a parallel bilayer of InSe midway between AbbA BccB and AbbA CaaC stacking (under a vertical pressure of 2 GPa, sites lettered from the bottom, anions in capitals) was studied in r²SCAN+rVV10 (remark: not checked against measurements), where its energy (enthalpy) relative to AbbA BccB stacking equals 41.56 meV per unit cell and its interlayer separation measured between the facing planes of atoms equals 2.948 angstrom.
Within r2SCAN, an O atom (bonded to 1 In, 1 Ga and 1 Zn; 3.66 Å from the defect) at an O vacancy holding one H (charge -1; as H on metal; the missing O was bonded to 2 Ga and 1 Zn; nearest metals Zn at 1.4 Å, Ga at 1.4 Å, Ga at 2.0 Å, Zn at 3.4 Å and Zn at 3.7 Å) in amorphous InGaZnO₄ quenched at 3 K/ps (remark: not checked against measurements; a learned potential made the glass; it may ionize in a larger cell; metals trap two of the electrons, and in HSE06 such forms are almost never as stable as charge +1; without the cell's charged background, about 0.2 eV higher per unit of positive charge; with the core hole its sign may differ) is found to have an O 1s BE shift (initial state only) vs. mean O BE of the defect-free film of -0.43 eV and an initial-state O 1s core-level binding energy shift relative to the same atom in the defect-free structure of -0.15 eV.
Within harmonic free energies on optB88-vdW//rev-vdW-DF2, atomic Cl adlayer on Co/Si-terminated CoSi₂(110) (1.21 nm² cell) (remark: not checked against measurements; rough, and ignores reactions) is found to have an equilibrium areal density of the adsorbate at 200 °C and a Cl₂ pressure of 10 Pa of 9.9 per nm², an equilibrium areal density of the adsorbate at 300 °C and a Cl₂ pressure of 10 Pa of 9.9 per nm² and an equilibrium areal density of the adsorbate at 400 °C and a Cl₂ pressure of 10 Pa of 9.9 per nm².
Interstitial K in wurtzite gallium mononitride in P6₃mc was studied in DD-RSH-CAM (remark: a lower state may be missing; this method missed its lab check), where its maximum stable charge state equals 1 e and its minimum stable charge q_min equals 0.00 e.
Within r²SCAN+rVV10, monoclinic ZrO₂ of space group P21/c doped with Y (6.25% of cation sites) and Ce (3.12% of cation sites), compensated by vacancies on 1.56% of O sites (stress-free, one quasi-random Zr29Y2CeO63 cell) is found to have an ECN of Y of 6.7, an average bond length of Y of 2.268 angstrom, an ECN of Zr of 6.6, an average bond length of Zr of 2.141 angstrom, an ECN of Ce of 5.9 and an average bond length of Ce of 2.245 angstrom.
Within r²SCAN-D4//ωB97X-D3(BJ), gaseous NiCl (name: nickel monochloride) (remark: not checked against measurements; not a one-electron transition, so may not be a spectrum's first strong band) is found to have an electron affinity at the fixed neutral geometry of 1.62 eV.
an Se atom at an interstitial site inside a suspended 1T-PtSe₂ monolayer was studied in r²SCAN+rVV10 (remark: the same atoms are lower as another defect; such values missed their lab check), where its transition level ε(0/−) measured from the VBM equals 1.32 eV, its transition level ε(0/−) measured down from the CBM equals 0.25 eV and its (0/-1) charge transition level relative to the vacuum level equals -4.63 eV.
Within HSE06-D3(BJ)//r²SCAN+rVV10, the reaction O-H* + O-TiCl3* → (O)2TiCl2* + HCl (later ligand exchange; following O-H* + TiCl4 → O-TiCl3* + HCl; the grafted Ti is bonded to one O and two OH of the surface) on hydroxylated (0001) surface of α-Al₂O₃ with a bridging OH density of 15.3 nm⁻² (1.37 nm² cell) (remark: not checked against measurements) is found to have a reaction energy to the separated products of 1.32 eV, a reaction energy to the adsorbed products, before desorption of 0.73 eV and a desorption energy of the gas-phase product of 0.59 eV.